Formula	Case	Theory	Remark	Result
surface reaction CH$_{2}$CH$_{2}$OH_ads → CH$_{2}$CHOH_ads + H_ads on single-crystal Ru(0001)	-	rev-vdW-DF2	not checked against measurements	reaction energy with each species adsorbed separately -0.39 eV
Mo(110) bearing 0.9 terrace F per nm²	etch step *MoF2 + *F → MoF3(g) (the Mo is an adatom, and takes F from the terrace), 1.12 nm^2 surface supercell	RPBE//r2SCAN+rVV10	not checked against measurements	reaction energy to the adsorbed product in its most stable configuration found 0.24 eV
the reaction Ti(N(CH3)2)2* → Ti(CH3NCH2)(N(CH3)2)* + H* on Al-terminated Al3Ti(110)	-	RPBE//rev-vdW-DF2	this method puts whole depositions too far uphill; the program warned about an electronic state	reaction energy with each species adsorbed separately 0.37 eV
Al–H bond cleavage in AlH(N(CH$_{3}$)$_{3}$)* to form Al(N(CH$_{3}$)$_{3}$)* and H* on Ir(111)	-	rev-vdW-DF2	this method puts whole depositions too far uphill; a bond is so stretched that an adsorbate may be little more than its pieces	reaction energy with each species adsorbed separately 0.00 eV